Calculated properties

We ran hybrid DFT (HSE06) on ordered Hf1.5Zr0.5Ni2GaSb (C2, No. 5) and found that its energy of mixing from Zr2Ni2GaSb and Hf2Ni2GaSb in the I-42d structure is 0.366 meV/atom.
We ran N12 on Cr1 Hf2 N4 Ti1 (I-4m2, No. 119) and found that its density of states within about 0.4 eV of the Fermi level is 0.490 states/eV per atom, its spin polarisation near the Fermi level is 15.06 % and its largest spin moment on one atom is 2.390 μB.
When the neutral point defect V_{O} (site 2 of 5) in Ge1 O5 Sn3 (P21, No. 4) (36-atom supercell, elemental reference states) is calculated with DFT (PBEsol), the defect formation energy is 3.23 eV.
We ran OFR2 on the point defect Sn_{Al} (site 1 of 2) in Al1 As3 In2 (Pm, No. 6) (site fraction 1/4) (remark: doubtful: it includes the strain energy of another functional's geometry) and found that its substitution energy is 1.45 eV.
We ran DFT (r2SCAN) on the point defect Cl_{S} (site 3 of 3) in Cu1 La3 S7 Sn1 (P63, No. 173) (site fraction 1/28) and found that its lattice constant a is 10.20 Å, its lattice constant c is 6.379 Å, its mean distance from the doped site to its nearest neighbour is 2.345 Å and its change in volume per atom is 1.212 %.
When a Ge1 Hf1 Se1(100) slab (P4/nmm, No. 129) (t_film = 7.4 Å) is calculated with DFT (r2SCAN), the ionization potential is 4.63 eV.
We ran PET-OMAD-S (machine-learned potential) on Ba1 Ca1 Zn1 (P4/nmm, No. 129) and found that its elastic constant C44 is 11.03 GPa, its Poisson's ratio (Hill average) is 0.227, its longitudinal speed of sound in a polycrystal is 2.960 km/s, its transverse speed of sound in a polycrystal is 1.759 km/s and its elastic Debye temperature is 178.8 K.
We ran DFT (LDA) on the neutral point defect Al_{In} in ordered In0.4Al0.6N (I-4m2, No. 119) (50-atom supercell) and found that its calculated widest gap near the Fermi level is 1.591 eV and its calculated gap between filled and empty levels is 1.591 eV.
We ran PET-MAD-S 1.6 (machine-learned potential) on a neutral Au-on-La antisite (next to 2 Au and 4 Pt) in La4Pt3Au (Pm-3m) (32-atom cell, from the pure elements) and found that its defect formation energy is 2.02 eV.
When a neutral Pt-on-Al antisite in Y2PtAl (P4/mmm) (32-atom cell, from the pure elements) is calculated with PET-OMAD-S (machine-learned potential), the defect formation energy is -1.31 eV.
We ran DFT (r2SCAN) on the neutral point defect V_{As} in a sheet of As1 S6 Sb3 (40-atom supercell) (remark: doubtful) and found that its net spin moment of the cell is 0.500 μB and its largest spin moment on one atom is 0.035 μB.
We ran DFT (PBEsol) on ordered Li2Te0.25S0.75 (Pm-3m, No. 221) and found that its bulk modulus is 37 GPa.
When the point defect Ge_{Mn} in Br5 Li2 Mn1 (Cm, No. 8) (site fraction 1/4) is calculated with hybrid DFT (HSE06) (remark: doubtful: the moment doesn't fit the electron count, so bands are partly filled on this k-mesh), the calculated widest gap near the Fermi level is 1.615 eV, the calculated gap between filled and empty levels is 0.000 eV, the net spin moment of the cell is 4 μB and the largest spin moment on one atom is 4.350 μB.
When the point defect Ta_{Zr} in N8 Y5 Zr3 (R-3m, No. 166) (site fraction 1/6) is calculated with hybrid DFT (HSE06), the density of states within about 0.4 eV of the Fermi level is 0.195 states/eV per atom.
When the neutral point defect Rb_{i} in Cs2 F6 Fe1 Rb1 (Fm-3m, No. 225) (30-atom supercell, elemental reference states) is calculated with r²SCAN+rVV10 (remark: doubtful: it includes the strain energy of another functional's geometry), the defect formation energy is 1.06 eV.
When the (10-10) surface of Os2B3 (P63/mmc) (10.1 Å film) is calculated with r²SCAN+SOC (remark: doubtful: it includes the strain energy of another functional's geometry), the surface energy is 2.64 J/m².